* moissanite-6H (silicon carbide): RPBE+D3 (remark: doubtful: it includes the strain energy of another functional's geometry) E − E(P3m1) -0.79 meV/atom